formula	space group	case	method	remark	result
3-atom Cu cluster on CH<sub>3</sub>-covered Si(111) with full coverage of one CH<sub>3</sub> on each top-layer Si atom	-	-	r2SCAN+rVV10	this method missed its lab check; reactions weren't searched for, so a lower one may exist	energy of the surface-bond-breaking configuration relative to the lowest-energy intact configuration -0.18 eV
SiH2(NEt2)2 adsorbed on bare InP(110)	-	intact molecule, surface coverage 0.51 nm^-2	RPBE-D3//r2SCAN+rVV10	the same calculation in r2SCAN+rVV10 missed its lab check	adsorption energy E<sub>ads</sub> (negative = exothermic) -0.93 eV
clean In<sub>0.5</sub>Ga<sub>0.5</sub>As(110) surface	-	F atom (in F3S, which has no bond to the surface; bonded to S; F-S 1.57 Å; one of 2 alike) of reacted SF6 (split into F3S (with no bond to the surface), F (on In), F (on As) and F (on Ga)), adsorbed at an areal density of 0.69/nm²	r2SCAN ΔSCF on r2SCAN+rVV10 geometries	not checked against measurements; the alloy is an ordered stand-in; other products may be lower	ΔBE_initial(F 1s) vs. F bonded to S in SF<sub>6</sub>(g) 0.61 eV
interstitial H in amorphous In-Sn-Zn oxide (In:Sn:Zn = 3:1:2)	-	mean over sites	HISS + transition-state theory with r2SCAN prefactors	a learned potential made the glass; not checked against measurements; only 5 of 18 sites gave a value; in r2SCAN it would probably ionise first at some sites; a larger cell would probably lower r2SCAN's barrier at most sites	log10(k/s⁻¹) for the lowest-barrier M–H → hydroxyl conversion at 100 °C, q = -1 2.2; log10(k/s⁻¹) for the lowest-barrier M–H → hydroxyl conversion at 250 °C, q = -1 5.3; log10(k/s⁻¹) for the lowest-barrier M–H → hydroxyl conversion at 400 °C, q = -1 7.1
a-In–Ga–Zn–O with cation ratio In:Ga:Zn = 5:1:3	-	In atom (bonded to 6 O at 2.07 to 2.64 Å), defect-free, melt-quenched sample 6	HSE06 on r2SCAN geometries	such values missed their lab check, which had only other elements; a learned potential made the glass	indium-115 quadrupolar coupling C_Q 245 MHz
diamond-cubic Ge	Fd-3m	interstitial vanadium (V, which isn't a vacancy), at the measured lattice, charge +2, spin 3/2, about Td symmetry, nucleus: Ge with 4 Ge at 2.44 to 2.52 Å and 1 V at 2.58 Å, 2.58 Å from the atom with the most spin, mean of 4 alike	r2SCAN on HSE06 geometries	the isotropic part lacks core polarization	a<sub>iso</sub>(⁷³Ge) 4.79 MHz; anisotropic ⁷³Ge hyperfine coupling constant b (A∥ = a + 2b) 0.20 MHz
O interstitial near the amorphous HfO<sub>2</sub>/amorphous SiO<sub>2</sub> interface	-	site in a-HfO<sub>2</sub> at 3.4 Å from interface no. 2, bound to 2 O in the +2 state and to 4 Hf in the -2 state	r²SCAN	one site in one model; includes a wider rearrangement of the stack; the defect moves or rebonds away from this site; the same calculation in HSE06 missed its lab check	effective U for charge state -1 -0.78 eV
metal-insulator-metal stack (amorphous SiO<sub>2</sub>, TiN(001) electrodes, O excess of 1.7 atoms/nm²)	-	O atom (bonded to 2 Si at 1.64 to 1.76 Å and 1 Ti at 2.17 Å; 3.0 Å from the defect's centre; 2.1 Å into the amorphous SiO2 from the electrode's outer plane) at H on O's site (2.0 Å into the amorphous SiO2 from the electrode's outer plane) in a stack	r2SCAN ΔSCF	atoms' shifts narrowly missed their lab check; one small model of the interface; the oxide's binding energies are probably too high	O 1s CEBE (zero at E<sub>F</sub>, scale calibrated to one measured line) 532.73 eV
reaction NiCp(NO)* → Ni(cyclo[CCHCHCHCH])(NO)* + H* on Ni/Si-terminated NiSi(111) precovered with 7.8 Ni per nm²	-	periodic surface cell of 1.16 square nanometres	rev-vdW-DF2	this method missed its lab check on clean surfaces' barriers	activation energy from the adsorbed reactant 0.76 eV; transition-state energy relative to the gas-phase reactant -2.50 eV
gaseous WO2(OH)2	-	name: dihydroxodioxotungsten	G0W0@ωB97X-D3(BJ)//ωB97X-D3(BJ)	not checked against measurements	binding energy of occupied level 1, counted from the highest, with levels of like energy grouped 11.4 eV; binding energy of occupied level 2, counted from the highest, with levels of like energy grouped 12.2 eV; binding energy of occupied level 3, counted from the highest, with levels of like energy grouped 12.7 eV; binding energy of occupied level 4, counted from the highest, with levels of like energy grouped 13.1 eV; binding energy of occupied level 5, counted from the highest, with levels of like energy grouped 13.4 eV; binding energy of occupied level 6, counted from the highest, with levels of like energy grouped 14.2 eV
GaP (F-43m) with Si on 1.56% of the Ga sites (3.9×10²⁰ cm⁻³)	-	periodic array of neutral dopants, at the undoped r2SCAN lattice, no spin-orbit coupling	TASK on r2SCAN geometries	not checked against measurements	position of the L conduction-band minimum relative to E<sub>c</sub> before doping 0.232 eV; doping-induced change in the conduction valley offset E<sub>L</sub> − E<sub>c</sub> 0.033 eV; E<sub>c</sub>(Γ) − E<sub>CBM</sub> in the undoped host 0.797 eV; change in Γ-valley energy upon doping, measured from the conduction band edge 0.085 eV
zinc-blende CdTe	F-43m	F on Te's site, net spin 1 μB at charge 0 and 0 μB at charge -1	r²SCAN	one charge is never the lowest (negative U); it has rearranged away from the named sites	generalized coordinate change ΔQ, charge states 0/-1 8.24 amu^½ Å; maximum ionic displacement between the 0 and -1 charge states 0.66 Å
HfZrO<sub>4</sub>	Pc	vacancy–gallium defect pair (V<sub>O</sub>–Ga<sub>Hf</sub>), polar orthorhombic phase, Hf and Zr in alternate (001) planes, charge -2, spin 1/2, on the O site with 2 Hf and 1 Zr at a mean 2.11 Å, about C1 symmetry, nucleus: Zr with 7 O at 2.05 to 2.30 Å, with the most spin	HSE	not checked against measurements	e²qQ/h (⁹¹Zr) 25.0 MHz; quadrupolar asymmetry parameter η<sub>Q</sub> 0.78
(110) face of AlAs, otherwise bare	-	reaction PH2* → PH* + H* (decomposition of an adsorbed fragment; the group's H moves to a surface Al atom that is two bonds from its site, and its P atom bonds to a surface As atom that is three or more bonds from its site) at two bonded surface atoms (Al-PH2 and As-H), computational cell spanning 1.36 nm^2	r2SCAN+rVV10	-	ΔZPE of the activation barrier -0.08 eV; zero-point correction to the reaction energy -0.03 eV
the aqueous cleavage of the Si-O bond of Si(NH2)3-OSiH3 (a cluster model of silicon oxynitride) by H2F3⁻	-	3 further explicit waters, etchant at 1 mol/L, associative path	LC-ωPBE-D3(BJ)/SMD//B3LYP-D4	this method missed its lab check; probably overstates the barrier, as another protonated group would leave first	effective activation Gibbs energy at 25 °C (maximum rise above the lowest preceding minimum, reactants and off-path minima included) 89.6 kJ/mol; log10 of the pseudo-first-order Eyring rate constant per bond in s⁻¹ at 25 °C and 1 mol/L etchant -2.9
F diffusion along the coincidence interface of Rh(111) with β-Si3N4(0001)	-	matched at 25:3 surface cells, rotated by 30°, Si3N4 strained by 2% and 2%	RPBE	the same calculation in r2SCAN missed its lab check; an idealized interface; metastable, as the host can rebuild around the defect	relative energy of interstitial F, referenced to the most stable F state there 0.49 eV